At the RPBE level, substitutional In on the Mo site (In<sub>Mo</sub>) in α-molybdenum disilicide (remark: not checked against measurements) shows a trace of the relaxation volume tensor of 12.5 Å^3, a rate of change of formation energy with (001) in-plane biaxial tensile strain of -311 meV/% and a ∂E<sub>form</sub>/∂ε for [100] uniaxial loading with free lateral relaxation, tensile strain positive of -118 meV/%.